DFT results

* Co2PdPt in Pmmm, in the Co2PtCu lattice: DFT (PBEsol) net magnetic moment 1.1 μB/atom
* IrTa in P4/nmm: DFT (LDA) (remark: doubtful: it includes the strain energy of another functional's geometry) formation energy -0.3 eV/atom
* Gd2CN2O2 in P-3m1, on the lattice of Ho2CN2O2: rVV10+U+SOC calculated band gap 3.4 eV
* Bi3SbSeTe5 in R3m, +3% biaxial strain in the (0001) plane, other dimensions held: HSE06+D3 calculated smallest direct gap 0.763 eV, energy relative to the unstrained cell 15.80 meV/atom, mean in-plane stress, positive in tension 2.420 GPa
* Ni2PdTa in P4/mmm: hybrid DFT (HSE06) (remark: doubtful: it includes the strain energy of another functional's geometry) formation energy -0.2 eV/atom
* CMnN2 in P6_3/mmc: DFT (r2SCAN) (remark: not the ground state) net magnetic moment 1.2 μB/atom
* Hg4SSe2Te in P2/m: DFT (r2SCAN) density 9.618 g/cm³, mean distance to the nearest neighbour 2.863 Å, lattice constant a 7.069 Å, lattice constant b 4.084 Å, lattice constant c 7.096 Å, β of the conventional cell 109.3 °
* Al2C2TaZr3 in P-3m1: PET-MAD-S 1.6 (machine-learned potential) lowest optical phonon at the zone centre (negative if imaginary) 41.60 cm⁻¹
* In2La2MgZn in Immm: hybrid DFT (HSE06) (remark: without LO-TO splitting) highest zone-center phonon frequency 236 cm-1
* Ba4Ga6O12S in I-43m: DFT (LDA) (remark: doubtful) hole mass (harmonic mean over directions) 8.388 m_e
* Ga2Se4Zn in Fd-3m, under uniaxial strain of -4.5% in the [110] direction: r2SCAN0 calculated band gap 2.0 eV; vs experiment: unstrained Ga2Se4Zn (phase not stated): band gap 2.2 eV (298 K, approximate; structure uncertain)
* Al3Cu2 in I4/mmm: DFT (PBEsol) volume 14 Å³/atom